cubic RbNa3Pa4S12 (Im-3) by r²SCAN+rVV10 → energy above the convex hull 44 meV atom⁻¹, cohesive energy E_c 5.13 eV atom⁻¹, crystallographic density D_x 4.72 g/cm^3, formation energy with SOC -1.716 eV atom⁻¹
orthorhombic SrLa2Mg (Immm) by r2SCAN meta-GGA → ε″ (interband, 0.5 eV) 73, ε″ (interband, 0.75 eV) 45, ε″ (interband, 1 eV) 35, ε″ (interband, 1.25 eV) 28, ε″ (interband, 1.5 eV) 26, ε″ (interband, 2 eV) 16
Tl2PbInBr6 (R3) by r²SCAN+rVV10 shifted to the HSE06 gap → refractive index at 589 nm (E ⊥ c) 2.16, c-axis refractive index at 589 nm 2.19
cubic NbMnFeGe (F-43m) by r2SCAN meta-GGA (remark: metallic, and in good metals electrons carry most of the heat) → Pugh ratio (K/G) 1.99, longitudinal acoustic velocity 5.39 km s⁻¹, transverse elastic wave velocity v_t 2.96 km s⁻¹, v_m 3.30 km s⁻¹, Debye temp. 411 K, κ_ph,min 1.1 W/(m·K)